Computed values

Ge$_{2}$MgSSe$_{2}$ [P$\bar{3}$m1] by SCAN+rVV10 -> harmonic mean of the directional hole effective masses 0.167 mₑ
PbCd2SeTe2 [P3m1], at 1 GPa by LDA -> harmonic mean of the directional hole effective masses 0.279 mₑ